Calculated properties

We ran r2SCAN on LiF in P-6m2 and found that its formation energy per atom is -3.03 eV/atom. In the lab, LiF (cubic, Fm-3m) shows a formation enthalpy of -612.1 kJ/mol (298 K).